BaMgSn₂ in Pnma | DFT-r2SCAN | interband ε2 (3 eV) 16 | interband ε2 (5 eV) 5.0
As₂PY₃ in Fddd | DFT-r2SCAN | electrons per atom (filled shells, Y 4d) 1.9 | electrons per atom (filled shells, As 4s) 1.5 | band centre from the Fermi level (filled shells, As 4s) -10.31 eV | electrons per atom (filled shells, As 4p) 4.0 | band centre from the Fermi level (filled shells, As 4p) -2.20 eV | electrons per atom (filled shells, P 3p) 4.0
Zr7Rh2Pt2 in Imm2 | DFT-r2SCAN | plasma frequency 2.34 eV | rms Fermi velocity 2.16 ×10⁵ m/s | resistivity times mean free path 22.5 ×10⁻¹⁶ Ω m² | lowest plasma frequency 1.50 eV | highest plasma frequency 3.38 eV | resistivity times mean free path along best axis 12.1 ×10⁻¹⁶ Ω m²
Ga₉MgSc₂ in P4/mmm | DFT-r2SCAN | absorption of a small sphere in water (400 to 700 nm) 8.2 μm²/μm³ | absorption of a small sphere in water (700 to 1350 nm) 2.5 μm²/μm³
C₁₀H₁₄ClN₃O₂ in Cc | r2SCAN+rVV10 shifted to the HSE06 gap | refractive index at 589 nm (at 37° from c) 1.56 | refractive index at 589 nm (along b) 1.88 | refractive index at 589 nm (at 19° from a) 2.15
Mg₁₁NiY in C2/m | DFT-r2SCAN | mean Bader basin volume (Y) 22.2 Å³ | mean Bader basin volume (Mg) 13.9 Å³ | mean Bader basin volume (Ni) 70.9 Å³
Ba₂In₁₃Ir₄ in Cmc2₁ | DFT-r2SCAN | permittivity at 633 nm (ε1) 1.4 | permittivity at 633 nm (ε2) 21
BaLiSb in P6₃/mmc | r2SCAN+rVV10 | nearest neighbours (Li–Sb) 2.83 Å | nearest neighbours (Li–Ba) 3.63 Å
LaPd2Zn in R-3m | DFT-r2SCAN | plasma frequency 4.62 eV | rms Fermi velocity 6.02 ×10⁵ m/s | resistivity times mean free path 14.6 ×10⁻¹⁶ Ω m² | lowest plasma frequency 3.45 eV | highest plasma frequency 5.11 eV | resistivity times mean free path along best axis 12.4 ×10⁻¹⁶ Ω m²
IrPZr₂ in P2₁/m | DFT-r2SCAN | unscreened plasma energy of free electrons 3.34 eV | least unscreened plasma energy over polarisations 2.77 eV | lowest plasmon 17.74 eV | sunlight absorbed by an opaque piece 48 % | daylight through a 10 nm film 27 % | width of hyperbolic range 0.00 eV
MoSiY in Pnma | DFT-r2SCAN | permittivity at 633 nm (ε1) 6.7 | permittivity at 633 nm (ε2) 22
Au₃Ba₂PtSn₄ in P-4m2 | DFT-r2SCAN | resistivity times mean free path along worst axis 38.5 ×10⁻¹⁶ Ω m²
I₆In₅Li in C2/m | r2SCAN+rVV10 | mean Bader basin volume (Li) 4.4 Å³ | mean Bader basin volume (In) 30.4 Å³ | mean Bader basin volume (I) 46.3 Å³
Ce2(CN2)NCl in Cmmm | DFT-r2SCAN | mean Bader basin volume (Ce) 19.5 Å³ | mean Bader basin volume (C) 6.6 Å³ | mean Bader basin volume (N) 16.0 Å³ | mean Bader basin volume (Cl) 29.0 Å³
Au₃CuLa₂ in Fmmm | DFT-r2SCAN | resistivity times mean free path along worst axis 19.1 ×10⁻¹⁶ Ω m²
Ba₈CuIn₂ in C2/m | DFT-r2SCAN | formation energy -0.22 eV/atom